{"compound": "Mn diffusion along the Σ11 (113)[1-10] symmetric tilt grain boundary in fcc Cu", "method": "r2SCAN", "remark": "this method missed its lab check", "ΔE_seg (reference: most stable solute site in bulk Cu, negative = segregation favored) [eV]": -0.12}